Calculated properties

Mo$_{3}$Al$_{2}$C [P4$_{1}$32], -1.6% uniaxial deformation along [111] by DFT (r2SCAN) -> computed band-gap energy 0.00 eV; vs measured: unstrained Mo3Al2C (β-Mn type, P4332): band gap = 0 eV (a metal, no gap)
ordered In$_{0.6}$Al$_{0.4}$As$_{0.8}$Sb$_{0.2}$ [R3m] by MN15 -> computed band-gap energy 1.86 eV
ordered Zr$_{0.5}$Ti$_{0.5}$Co [Fm$\bar{3}$m], -1.6% (111) biaxial strain by DFT (r2SCAN) -> computed band-gap energy 0.00 eV
B$_{3}$N$_{2}$As [R32], -2.25% biaxial strain parallel to (0001), zero out-of-plane strain by hybrid DFT (HSE06) -> computed band-gap energy 1.69 eV
Sn$_{6}$H$_{16}$O$_{4}$P$_{2}$ [P$\bar{1}$], +1.5% (100) biaxial strain by optB88-vdW -> computed band-gap energy 2.59 eV
ZrNb$_{3}$Se$_{8}$ [R$\bar{3}$m], +2.4% biaxial strain parallel to (0001), zero out-of-plane strain by GFN1-xTB (tight binding) (remark: doubtful: it relaxed to a cell whose proportions differ from the given one's by over 8%) -> computed band-gap energy 0.00 eV
LiCe$_{2}$RuO$_{6}$ [C2/m] by DFT-PBEsol -> computed band-gap energy 0.00 eV
LaZn$_{2}$SbAs [P4/nmm] by hybrid DFT (HSE06) -> computed band-gap energy 0.00 eV
AlB$_{4}$NP$_{4}$ [R3m], at 5 GPa by WC -> computed band-gap energy 0.00 eV
MnC₁₈N₅H₁₆O₄ [P1̄] by DFT (r2SCAN) -> computed band-gap energy 1.34 eV
CaB4O7 [Cmcm], +1.2% biaxial strain in the (001) plane by DD-r2SCANH -> computed band-gap energy 10.32 eV
HfSi3C4 [P-43m], Imm2 order with 50% unlike pairs by hybrid DFT (HSE06) -> computed band-gap energy 2.31 eV
Zn2Pd3Pt3 [Pmmm] by DFT-PBEsol -> computed band-gap energy 0.00 eV
TiTaIrNi$_{5}$ [Pmm2], -1.5% (010) biaxial strain by hybrid DFT (HSE06) -> computed band-gap energy 0.00 eV
L12 CoPt$_{3}$, +1% strain along the [001] axis, no transverse cell relaxation by WC -> computed band-gap energy 0.00 eV
Mn$_{2}$OsSi [F$\bar{4}$3m] by WC -> computed band-gap energy 0.00 eV
Sc$_{4}$RuCu$_{2}$Zn [R$\bar{3}$m] by HSEsol -> computed band-gap energy 0.00 eV
ordered ScNbFeSi$_{0.5}$Ge$_{1.5}$ [Cm], +1.5% (100) biaxial strain by SG4 -> computed band-gap energy 0.00 eV
NbGa [Pnma] by hybrid DFT (HSE06) -> computed band-gap energy 0.00 eV
SrMnSeO$_{6}$ [P312], lattice parameters set to SrMnSO$_{6}$ values by GW (G0W0@HSE06) -> computed band-gap energy 4.15 eV
ordered SiS$_{0.5}$Se$_{1.5}$ [C2/m], C2/m-type order, 50% pairs of dissimilar atoms by GLLB-SC -> computed band-gap energy 3.95 eV
gray Se, [0001]–[1$\bar{1}$00] shear strain: +1.5% by HSE06+D3 -> computed band-gap energy 2.08 eV; vs measured: unstrained Se (P3121): band gap = 1.74 eV
BiCsSe$_{2}$ [R$\bar{3}$m] by DFT-PBEsol -> computed band-gap energy 1.00 eV
CoCu$_{3}$ [P4/nmm] by r2SCAN+rVV10 -> computed band-gap energy 0.00 eV